First-principles data

Q: What does r²SCAN+rVV10 give for C₉H₂₄Cl₂N₂O in P-1, #2?
A: The E(VB) − E(VB−1) is 0.00 eV.

Q: What does r2SCAN give for RbPb2Ta3O10 in P4/mmm?
A: The E(VB) − E(VB−1) is 0.11 eV.

Q: What does r2SCAN give for Li₄NdHo₃Se₈ in R-3m, #166?
A: The E(VB) − E(VB−1) is 0.04 eV.

Q: What does r2SCAN give for Sr4Ti3O10 in I4/mmm?
A: The E(VB) − E(VB−1) is 0.00 eV.

Task: estimate the r2SCAN result for NaAg(CN)₂ in C2/c, #15.
Answer: E(VB) − E(VB−1) 0.00 eV

Q: What does r2SCAN give for Er₅(BO₃)₂F₉ in C2/c, #15?
A: The E(VB) − E(VB−1) is 0.00 eV.

Q: What does r²SCAN+rVV10 give for C₁₉H₁₅ClN₂O in P-1, #2?
A: The E(VB) − E(VB−1) is 0.01 eV.

Q: What does r²SCAN+rVV10 give for Rb₄Pm₃TmS₈ in R-3m, #166?
A: The E(VB) − E(VB−1) is 0.00 eV.